{"compound": "Pt1 Sc4 Zn3", "space_group": "P4/mmm, tetragonal", "method": "r2SCAN meta-GGA", "nearest neighbours (Sc–Pt) [Å]": 2.84, "nearest neighbours (Sc–Zn) [Å]": 2.87}
{"compound": "As1 Hf2 P1", "space_group": "R3m, rhombohedral", "method": "r2SCAN meta-GGA", "states at the Fermi level per eV per atom of its element (Hf 5d)": 0.20, "states at the Fermi level per eV per atom of its element (As 4s)": 0.002, "states at the Fermi level per eV per atom of its element (As 4p)": 0.015, "states at the Fermi level per eV per atom of its element (P 3p)": 0.012}
{"compound": "NdGaO3", "space_group": "Pnma", "method": "r2SCAN meta-GGA", "electrons per atom (filled shells, Nd 5d)": 1.2, "band centre from the valence band top (filled shells, Nd 5d) [eV]": -2.22, "electrons per atom (filled shells, Ga 4s)": 0.5, "band centre from the valence band top (filled shells, Ga 4s) [eV]": -5.75, "electrons per atom (filled shells, Ga 4p)": 0.7, "band centre from the valence band top (filled shells, Ga 4p) [eV]": -3.34}
{"compound": "Er6 Ni2 Sn1", "space_group": "Immm, orthorhombic", "system": "Mössbauer signal from 119Sn nuclei", "method": "r2SCAN meta-GGA", "mean isomer shift against CaSnO3 or SnO2 [mm/s]": 1.78}
{"compound": "Ca2Mg3Pd2", "space_group": "C2/m", "method": "r2SCAN meta-GGA", "plasma frequency [eV]": 4.88, "rms Fermi velocity [×10⁵ m/s]": 6.48, "resistivity times mean free path [×10⁻¹⁶ Ω m²]": 14.3, "lowest plasma frequency [eV]": 4.38, "highest plasma frequency [eV]": 5.17, "resistivity times mean free path along best axis [×10⁻¹⁶ Ω m²]": 12.8}
{"compound": "Cl2 Li1", "space_group": "P-1, triclinic", "method": "r2SCAN+rVV10 shifted to the HSE06 gap", "refractive index at long wavelengths": 1.82, "electronic permittivity": 3.32, "refractive index at 589 nm": 1.88, "birefringence at long wavelengths": 0.604, "birefringence at 589 nm": 0.713, "onset of direct absorption at 1 per μm [eV]": 4.15}
{"compound": "Ba1 Cs2 Np2 O7", "space_group": "I4/mmm, tetragonal", "method": "r2SCAN+U", "nearest neighbours (Np–O) [Å]": 1.96, "nearest neighbours (Ba–O) [Å]": 2.94, "nearest neighbours (Cs–O) [Å]": 3.14}
{"compound": "Al1 Ca2 Pt4 Sn3", "space_group": "P-4m2, tetragonal", "method": "r2SCAN meta-GGA", "mean Bader charge (Ca) [e]": 1.46, "mean Bader charge (Pt) [e]": -1.56, "mean Bader charge (Al) [e]": 1.75, "mean Bader charge (Sn) [e]": 0.53}
{"compound": "Al1 Ca2 Mo1 O5", "space_group": "Cc, monoclinic", "method": "r2SCAN+U", "largest spin moment within a sphere [μB]": 1.62, "mean spin splitting in the top 1 eV of filled states [eV]": 0.021, "mean spin splitting in the bottom 1 eV of empty states [eV]": 0.017, "best other order less best altermagnet [meV per magnetic atom]": 0.3}
{"compound": "Au1 Ga3 La2 Pd4", "space_group": "P-4m2, tetragonal", "method": "r2SCAN meta-GGA", "density [g/cm³]": 9.26}
{"compound": "C4H6CuN6S2", "space_group": "P21/c, monoclinic", "method": "r2SCAN+rVV10", "mean Bader charge (Cu) [e]": 0.87, "mean Bader charge (C) [e]": 0.82, "mean Bader charge (N) [e]": -0.96, "mean Bader charge (H) [e]": 0.36, "mean Bader charge (S) [e]": -0.26}
{"compound": "As1 La8 P3 Se4", "space_group": "R-3m, rhombohedral", "method": "r2SCAN+rVV10", "plasma frequency [eV]": 3.78, "rms Fermi velocity [×10⁵ m/s]": 6.25, "resistivity times mean free path [×10⁻¹⁶ Ω m²]": 22.6, "lowest plasma frequency [eV]": 3.55, "highest plasma frequency [eV]": 3.90, "resistivity times mean free path along best axis [×10⁻¹⁶ Ω m²]": 21.7}
{"compound": "B2 YRh", "space_group": "Pm-3m, cubic", "method": "r2SCAN meta-GGA", "mean Bader basin volume (Y) [Å³]": 14.5, "mean Bader basin volume (Rh) [Å³]": 25.4}
{"compound": "Al7 Ca2 Ga1", "space_group": "P4mm, tetragonal", "method": "r2SCAN meta-GGA", "mean interband ε2 from 800 to 2500 nm": 21}
{"compound": "MoS2Br12", "space_group": "C2/m", "method": "r2SCAN+U+rVV10", "electron density of states mass [m_e]": 9.9, "effective density of conduction states at 300 K [per cm³]": 7.9e+20, "distance to the next conduction band of its spin [eV]": 0.80, "hole mass [m_e]": 2.1, "hole density of states mass [m_e]": 1.9, "effective density of valence states at 300 K [per cm³]": 6.6e+19}
{"compound": "Co3 Cr1 Cs2 F12", "space_group": "R-3m, rhombohedral", "method": "r2SCAN+U", "theoretical whole band gap of the insulating spin [eV]": 4.87}
{"compound": "Ba20Ru11IrO48", "space_group": "Pm", "method": "r2SCAN meta-GGA", "net spin moment (with spin-orbit coupling) [μB per formula unit]": 1.09}
{"compound": "As1 La1 Rh2 Sb1", "space_group": "P4/nmm, tetragonal", "method": "r2SCAN meta-GGA", "energy of formation [eV per atom]": -1.04}
{"compound": "Au2 In1 Pd8", "space_group": "C2/m, monoclinic", "method": "r2SCAN meta-GGA", "mean interband ε2 from 800 to 2500 nm": 50}
{"compound": "Al3 Ru4 Si1", "space_group": "P4/mmm, tetragonal", "method": "r2SCAN meta-GGA", "interband ε2 (0.5 eV)": 32, "interband ε2 (0.75 eV)": 8.7, "interband ε2 (1 eV)": 4.1, "interband ε2 (1.25 eV)": 2.6, "interband ε2 (1.5 eV)": 1.9, "interband ε2 (2 eV)": 3.2}
{"compound": "Pu1 Se6 Tl3 Y2", "space_group": "C2/m, monoclinic", "method": "r2SCAN+rVV10", "field gradient Vzz (Y) [×10²¹ V/m²]": 0.93, "field gradient's asymmetry (Y)": 0.07}
{"compound": "Mn1 O6 Pd1 Ru1", "space_group": "C2/c, monoclinic", "method": "r2SCAN+U shifted to the HSE06 gap", "theoretical onset above band gap [eV]": 0.15, "onset of direct absorption at 10 per μm [eV]": 1.87, "direct absorption at 589 nm [per μm]": 21, "efficiency of an ideal solar cell 0.5 μm thick by direct absorption [%]": 25.8}
{"compound": "Li2 Np1 Sc1 Te4", "space_group": "P2/m, monoclinic", "method": "r2SCAN+rVV10", "sizes of spin moments (with spin-orbit coupling, Np) [μB]": 3.65, "net spin moment (with spin-orbit coupling) [μB per formula unit]": 3.88}
{"compound": "Ag1 Ca1 Mg1 Zn1", "space_group": "F-43m, cubic", "method": "r2SCAN meta-GGA", "states at the Fermi level [per eV per atom]": 0.50}
{"compound": "Ni2 Pd1 S4", "space_group": "Fd-3m, cubic", "method": "r2SCAN meta-GGA", "remark": "metallic, and in good metals electrons carry most of the heat", "bulk over shear modulus": 3.55, "longitudinal sound speed [km/s]": 5.58, "transverse sound speed [km/s]": 2.52, "mean sound speed [km/s]": 2.85, "Debye temperature [K]": 337, "minimum lattice thermal conductivity [W/(m K)]": 0.93}
{"compound": "Au1 F6 Mg1", "space_group": "C2/c, monoclinic", "method": "r2SCAN meta-GGA", "mean Bader charge (Mg) [e]": 1.80, "mean Bader charge (Au) [e]": 1.96, "mean Bader charge (F) [e]": -0.63}
{"compound": "C17H19IN2O", "space_group": "P-1, triclinic", "method": "r2SCAN+rVV10", "electron density of states mass [m_e]": 3.3, "effective density of conduction states at 300 K [per cm³]": 1.5e+20, "distance to the next conduction band [eV]": 0.15, "hole mass [m_e]": 22, "hole density of states mass [m_e]": 13, "effective density of valence states at 300 K [per cm³]": 1.1e+21}
{"compound": "Br2 F4 Rb2 Ru1", "space_group": "P-1, triclinic", "method": "r2SCAN shifted to the HSE06 gap", "refractive index at 589 nm (nearly perpendicular to the ac plane)": 1.65, "refractive index at 589 nm (at 32° from a)": 1.67, "refractive index at 589 nm (at 38° from c)": 2.04}
{"compound": "Pt2 Sc4 Sn1", "space_group": "P63/mmc, hexagonal", "method": "r2SCAN meta-GGA", "states at Fermi level with spin-orbit coupling [per eV per atom]": 0.35}
{"compound": "Hf1 V4 Zr1", "space_group": "F222, orthorhombic", "method": "r2SCAN meta-GGA", "volume [Å³ per atom]": 17.0}
{"compound": "Cl1 I4 K5", "space_group": "Immm, orthorhombic", "method": "HSE06 hybrid DFT", "theoretical band gap [eV]": 4.98}
{"compound": "B3 Be1 Mo3 Ta1", "space_group": "Amm2, orthorhombic", "method": "r2SCAN meta-GGA", "states at the Fermi level [per eV per atom]": 0.41}